Calculated properties

Task: estimate the r2SCAN+rVV10 result for Fm-3m Al(111) on Pnma Fe3C(010).
Answer: work per unit area to separate the interface into two free surfaces 3.39 J/m², minimum interfacial distance 2.43 Å and contact potential across the interface -0.184 eV